{"compound": "orthorhombic Y6BiSb2O6", "space_group": "No. 69", "method": "optB88-vdW", "remark": "doubtful: it includes the strain energy of another functional's geometry", "mixing energy relative to Y2BiO2 and Y2SbO2 in the I4/mmm structure [meV/atom]": 0.488}